crystal & case & functional & distance between the Cu-Ti neighbours that the load stretches most (at 0% strain) [Å] & maximum void radius under 0% tensile strain, atomic radii not subtracted [angstrom] \\
\hline
substitutional Ti at the Σ5(210)[001] symmetric tilt grain boundary in fcc Cu & one Ti atom per 0.14 nm² of GB area, tension normal to the GB at 0 K, lateral lattice parameters fixed, 30-site bicrystal, minimum width 3.6 Å, GB spacing 12 Å, strain relative to the length of the clean bicrystal & r2SCAN & 2.81 & 1.8 \\